Simulation summary

With DD-PBE0 on HSE06 geometries, we obtain for a Ga–vacancy defect pair (Ga_Al–V_Al) in alpha-aluminum(III) oxide (charge -2, spin 1/2, about C1 symmetry, nucleus: O with 4 Al at 1.86 to 2.04 Å, 2.48 Å from the atom with the most spin) a ¹⁷O isotropic hyperfine coupling constant of -19.6 MHz, an A_dip(¹⁷O) (A∥ = A_iso + 2A_dip) of -17.9 MHz, a ¹⁷O CQ of -1.02 MHz and a net unpaired spin inside the atomic Voronoi polyhedron of 0.099 electrons. Calculations on a Nb–Si defect pair (Nb_Hf–Si_Hf) in m-hafnium(IV) oxide (charge 0, spin 1/2, about C1 symmetry, nucleus: O with 1 Nb at 2.01 Å and 2 Hf at 2.15 to 2.18 Å, 2.01 Å from the atom with the most spin) with HSE06 yield a ¹⁷O isotropic hyperfine coupling constant of 3.09 MHz, an A_dip(¹⁷O) (A∥ = A_iso + 2A_dip) of -3.23 MHz, a ¹⁷O CQ of -1.21 MHz, an EFG asymmetry parameter η of 0.36, a net unpaired spin inside the atomic Voronoi polyhedron of 0.020 electrons and an integrated p spin density inside the atomic PAW sphere of -0.001 electrons.